Calculated properties

Compound	Symmetry	Method	Computed band gap [eV]
ZnMoN2	#186	optB88-vdW	0.00